[r2SCAN with the gap of HSE06, with independent particles] PoO2 (Pbca): film's extinction coefficient k at 532 nm = 0.00, film's refractive index n at 532 nm = 2.55
[r2SCAN with the gap of HSE06, with independent particles] HfTiTaNb3O8N4 (P21): film's extinction coefficient k at 532 nm = 0.00, film's refractive index n at 532 nm = 2.85
[r2SCAN with the gap of HSE06, with independent particles] BaCaMgTe3 (Cmcm): film's extinction coefficient k at 532 nm = 0.00, film's refractive index n at 532 nm = 2.66
[r2SCAN with the gap of HSE06, with independent particles] ordered Hf0.5Ti0.5NbO3N (P-1): film's extinction coefficient k at 532 nm = 0.00, film's refractive index n at 532 nm = 2.74